[r2SCAN+rVV10//rev-vdW-DF2] HCOOH(ads) → COOH(ads) + H(ads) on Ru(0001) with 1.3 nm⁻² of preadsorbed hexafluoroacetylacetonate, 1.59 nm² cell, hfac: hexafluoroacetylacetonate (remark: the same calculation in rev-vdW-DF2 missed its lab check on clean surfaces' barriers; any barrier to entering the layer is left out): Ea,app (from the gas-phase reactant) = -1.09 eV
[HSE06 on r2SCAN geometries] a-InGaO (In:Ga = 3:1), In atom (bonded to 5 O; to 6 O without the defect; 3.60 Å from the defect) at interstitial H (charge -1; as a hydroxyl; nearest metals In at 2.5 Å, In at 2.5 Å, In at 2.8 Å, In at 3.0 Å and In at 3.3 Å) (remark: such values missed their lab check, which had only other elements; a learned potential made the glass; it may ionize in a larger cell; metals trap two of the electrons, and in HSE06 such forms are almost never as stable as charge +1; includes a lasting rearrangement of the glass; the sign means little, as η is near 1): ¹¹⁵In NMR quadrupolar coupling parameter C_Q = 148 MHz
[r2SCAN on r2SCAN+rVV10 geometries] HfO2(001) (monoclinic, clean surface), surface Hf atom (bonded to 6 O, and to Cl of the adsorbate; 1.0 Å below the adsorbate-free surface's top heavy atom) beside reacted Si2Cl6 (split into Cl4Si2 (on O) and 2 × Cl (on Hf)), adsorbate coverage of 0.95 per nm² (remark: the surface is metastable, as it has a lower form; other products may be lower): net Bader charge of the hafnium atom in the ground state = 2.62 e, Q_Bader of Hf (final state, incl. core-hole charge) = 2.73 e
[PBEsol] diffusion of the pair of substitutional S and a vacancy on Al sites along the coincidence interface of Al3Sc(111) with O-terminated α-quartz SiO2(0001), commensurate 3:4 interface supercell, rotated 30°, SiO2 strained 1.7%/1.7% (remark: the same calculation in r2SCAN missed its lab check; an idealized interface; a lower structure may exist): migration barrier Em, [10-1] direction = 2.91 eV, migration barrier Em, [-12-1] direction = 2.91 eV, lowest activation energy for migration along the boundary minus that in the bulk = 1.56 eV, migration barrier in the easiest direction minus the bulk's, plus the segregation energy = -2.25 eV
[PBEsol on HSE06 geometries] monoclinic zirconium(IV) oxide (space group P2_1/c, monoclinic), nearest-neighbor Nb_Zr–F_i pair, charge -1, spin 1/2, about C1 symmetry, nucleus: Zr with 7 O at 2.06 to 2.24 Å, 3.42 Å from the atom with the most spin (remark: not checked against measurements): CQ(⁹¹Zr) = -25.9 MHz
[r2SCAN + one-dimensional multiphonon theory with HSE06 coupling] AlN (aluminium nitride), P_N center, net spin moment: 1 μB for charge +1, 0 μB for charge 0 (remark: from an extrapolated curve; near or past the s-wave limit, so it only shows fast capture; depends on where the coupling is taken; such values missed their lab check badly, and real capture can be far faster): direct multiphonon hole capture cross-section at 300 K, charge state 0 = 2.9e-14 cm²
[r2SCAN+rVV10] GaN(10-10) fully covered with Ga–OH and N–H groups (one adsorbate per top-layer Ga or N), band of the torsion of OH bonded to Ga (5 modes per cell), 1.0 nm² per periodic cell: intensity-weighted centroid of the harmonic frequencies = 497 cm^-1, harmonic vibrational frequency upon H-to-D isotopic substitution = 364 cm^-1
[r2SCAN] near-interfacial V_O in Si0.75Ge0.25(001)/SiO2/HfO2 (Si0.75Ge0.25 pseudomorphic to Si), 0.7 Å into the amorphous SiO2 from interface 1, the upper (001) face of Si0.75Ge0.25 against SiO2, total charge 0, reaction: Si-Si + HF → Si-F + H-Si (remark: one path at one site in one model; the products have a lower arrangement; not checked against measurements): energy of the final state with respect to the neutral site plus free HF = -1.95 eV